First-principles data

Formula	Symmetry	Theory	Remark	Computed energy gap [eV]
Sr3La2YTe6	C2/m	r²SCAN+rVV10	-	0.0
Ag4Zn2Sn	I4/mmm	r2SCAN	-	0.0
CaSiO3	P21/c	HSE06	-	6.7
Na3Tl3NiBr8	R-3m	HSE06	-	2.9
NiAuAs4	P21/c	HSE06	-	0.0
TmCrTeO6	P-31c	HSE06	4f levels left out	4.5
Li3BaSb2	C2/m	HSE06	-	0.4
Hf2Ni2Si3	Cmcm	HSE06	-	0.0
Sm2InGe2	P4/mbm	r2SCAN	4f levels left out	0.0
Gd2CBr2	P-3m1	r²SCAN+rVV10	-	0.5
Mg14ZnNiO16	Pmmm	r²SCAN+U	-	3.9
CuSn2As3	Cc	HSE06	-	0.0
RbPu(AsO4)2	P-1	HSE06	-	2.7
Cd5ZnBr12	C2/m	HSE06	-	4.1
KCoRhCl6	C2	HSE06	-	3.4
Na2GaTiCl6	P1	r²SCAN+U+rVV10	-	1.5
BeGa2Te4	I-4	r²SCAN+rVV10	-	1.2
Pu4Sn3O4	I4/mmm	r2SCAN	-	0.0
CsPb2O4	R3m	HSE06	-	2.8
SrAuF6	P-1	HSE06	-	2.6
(H3O)LiSO4	Pna21	HSE06	-	7.7
PtIrS4	C2/m	r²SCAN+rVV10	-	0.0
C14H18F2N6O6	P-1	HSE06	-	4.6
NdSmO2(O2)	Cm	HSE06	4f levels left out	5.3
Bi3SbTe6	R-3m	GW (G0W0 from r²SCAN)	-	0.8
Hf3GeO8	P-43m	HSE06	-	6.1
FeHfSbO6	P42nm	HSE06	-	3.4
ordered HgTe0.5Se0.5	P-4m2	HSE06	-	0.0
KAu4Sn2	I-4c2	r2SCAN	-	0.0
Mo3Te2Se4	P-6m2	HSE06	-	0.9
TlCdVO4	P21/m	HSE06	-	4.0
AlPo	P63/mmc	HSE06	-	1.1